Computed values

Q: What does r2SCAN give for hexagonal YPdAl in P-62m, No. 189?
A: The resistivity temperature coefficient α at room temperature is 0.36 % per K, the 77 K resistivity is 6.0 micro-ohm cm, the resistivity of a 8 nm nanowire along the most favorable of the three axes at room temperature is 24 micro-ohm cm, the current-weighted average electron MFP ⟨ℓ⟩ at room temperature is 4.2 nm, the Drude lifetime τD at room temperature is 7.9 fs and the κe (Wiedemann–Franz, 300 K) is 21 W/m·K.

Task: estimate the r2SCAN result for B2 ScRh in Pm-3m.
Answer: resistivity temperature coefficient α at room temperature 0.37 % per K, 77 K resistivity 0.53 micro-ohm cm, resistivity of a 8 nm nanowire along the most favorable of the three axes at room temperature 24 micro-ohm cm, current-weighted average electron MFP ⟨ℓ⟩ at room temperature 50 nm, Drude lifetime τD at room temperature 65 fs and κe (Wiedemann–Franz, 300 K) 200 W/m·K

Task: estimate the PBEsol + spin-orbit coupling result for Sc3Ir2PdSn3 in P-62m, No. 189.
Answer: resistivity temperature coefficient α at room temperature 0.36 % per K, 77 K resistivity 9.2 micro-ohm cm, resistivity of a 8 nm nanowire along the most favorable of the three axes at room temperature 37 micro-ohm cm, current-weighted average electron MFP ⟨ℓ⟩ at room temperature 12 nm, Drude lifetime τD at room temperature 21 fs and κe (Wiedemann–Franz, 300 K) 14 W/m·K

Task: estimate the PBEsol result for YVB4 in Pbam.
Answer: resistivity temperature coefficient α at room temperature 0.50 % per K, 77 K resistivity 2.1 micro-ohm cm, resistivity of a 8 nm nanowire along the most favorable of the three axes at room temperature 58 micro-ohm cm, current-weighted average electron MFP ⟨ℓ⟩ at room temperature 12 nm, Drude lifetime τD at room temperature 39 fs and κe (Wiedemann–Franz, 300 K) 18 W/m·K

Q: What does r2SCAN give for Lu4Ir7Ge6 in Im-3m, No. 229?
A: The resistivity temperature coefficient α at room temperature is 0.36 % per K, the 77 K resistivity is 6.2 micro-ohm cm, the resistivity of a 8 nm nanowire along the most favorable of the three axes at room temperature is 65 micro-ohm cm, the current-weighted average electron MFP ⟨ℓ⟩ at room temperature is 7.9 nm, the Drude lifetime τD at room temperature is 17 fs and the κe (Wiedemann–Franz, 300 K) is 19 W/m·K.

Q: What does r2SCAN give for Nd2Zn5Sn in Cmcm, No. 63?
A: The resistivity temperature coefficient α at room temperature is 0.35 % per K, the 77 K resistivity is 11 micro-ohm cm, the resistivity of a 8 nm nanowire along the most favorable of the three axes at room temperature is 49 micro-ohm cm, the current-weighted average electron MFP ⟨ℓ⟩ at room temperature is 5.4 nm, the Drude lifetime τD at room temperature is 9.6 fs and the κe (Wiedemann–Franz, 300 K) is 13 W/m·K.

Task: estimate the PBEsol + spin-orbit coupling result for LaSbTe in P4/nmm, No. 129.
Answer: resistivity temperature coefficient α at room temperature 0.34 % per K, 77 K resistivity 7.6 micro-ohm cm, resistivity of a 8 nm nanowire along the most favorable of the three axes at room temperature 60 micro-ohm cm, current-weighted average electron MFP ⟨ℓ⟩ at room temperature 8.6 nm, Drude lifetime τD at room temperature 7.4 fs and κe (Wiedemann–Franz, 300 K) 20 W/m·K

Task: estimate the r2SCAN result for L12 TaRh3 in Pm-3m, No. 221.
Answer: resistivity temperature coefficient α at room temperature 0.37 % per K, 77 K resistivity 1.1 micro-ohm cm, resistivity of a 8 nm nanowire along the most favorable of the three axes at room temperature 20 micro-ohm cm, current-weighted average electron MFP ⟨ℓ⟩ at room temperature 14 nm, Drude lifetime τD at room temperature 18 fs and κe (Wiedemann–Franz, 300 K) 87 W/m·K

Task: estimate the r2SCAN result for SmCuCd in P-62m, No. 189.
Answer: resistivity temperature coefficient α at room temperature 0.34 % per K, 77 K resistivity 8.1 micro-ohm cm, resistivity of a 8 nm nanowire along the most favorable of the three axes at room temperature 31 micro-ohm cm, current-weighted average electron MFP ⟨ℓ⟩ at room temperature 4.3 nm, Drude lifetime τD at room temperature 7.9 fs and κe (Wiedemann–Franz, 300 K) 19 W/m·K

Task: estimate the r2SCAN result for L12 Mg3In in Pm-3m, No. 221.
Answer: resistivity temperature coefficient α at room temperature 0.36 % per K, 77 K resistivity 1.1 micro-ohm cm, resistivity of a 8 nm nanowire along the most favorable of the three axes at room temperature 18 micro-ohm cm, current-weighted average electron MFP ⟨ℓ⟩ at room temperature 16 nm, Drude lifetime τD at room temperature 13 fs and κe (Wiedemann–Franz, 300 K) 120 W/m·K

Task: estimate the r2SCAN result for ScRhGa5 in P4/mmm, No. 123.
Answer: resistivity temperature coefficient α at room temperature 0.36 % per K, 77 K resistivity 2.8 micro-ohm cm, resistivity of a 8 nm nanowire along the most favorable of the three axes at room temperature 28 micro-ohm cm, current-weighted average electron MFP ⟨ℓ⟩ at room temperature 9.4 nm, Drude lifetime τD at room temperature 11 fs and κe (Wiedemann–Franz, 300 K) 44 W/m·K

Task: estimate the r2SCAN result for CaPdAl in Pbcm.
Answer: resistivity temperature coefficient α at room temperature 0.37 % per K, 77 K resistivity 2.9 micro-ohm cm, resistivity of a 8 nm nanowire along the most favorable of the three axes at room temperature 23 micro-ohm cm, current-weighted average electron MFP ⟨ℓ⟩ at room temperature 12 nm, Drude lifetime τD at room temperature 18 fs and κe (Wiedemann–Franz, 300 K) 38 W/m·K